{"compound": "W transport along the Σ7 symmetric tilt grain boundary of fcc Ir (boundary plane (321), tilt axis [1̄11])", "method": "RPBE", "remark": "the same calculation in r2SCAN missed its lab check", "migration barrier of the pair of substitutional W and a vacancy on Ir sites (along [-111]) [eV]": 1.50, "migration barrier of the pair of substitutional W and a vacancy on Ir sites (along [1-45]) [eV]": 1.50}